With LDA on r2SCAN+rVV10 geometries, we obtain for a Pca2_1 ZrO<sub>2</sub> (001) slab in vacuum (6 cation layers) (polar direction c, 1×2 lateral cell, positive face capped with 2 OH⁻ and negative face with 2 H⁺, 2 Sc atoms on the Zr sublattice and 1 vacant O site per 53 Å² cell, dopants confined to the outermost cation layer of the negative-polarity face) (remark: not checked against measurements) a solution energy of scandium for host + bixbyite Sc<sub>2</sub>O<sub>3</sub> → Sc-doped host + monoclinic ZrO<sub>2</sub> of -0.256 eV per Sc.